amorphous HfO2 with 6.7 F per nm², reaction [C2H6N]* + MoO2Cl2 → Cl* + [C2H6N]MoO2Cl at a full inhibitor layer of (dimethylamino)trimethylsilane (bound by SiMe3(NMe2) + F* → C2H6N* + SiC3H9F; 2.5 per nm²), less one molecule per cell,, 1.19 nm² cell, gas at 10 Pa by transition-state theory on ωB97M-V//r²SCAN+rVV10 (remark: not checked against measurements; one patch of a glass that a learned potential made; the slab has a lower form; with estimated vibrations) -> base-10 logarithm of the unimolecular rate constant from the adsorbed state in s⁻¹ at 400 °C -3.3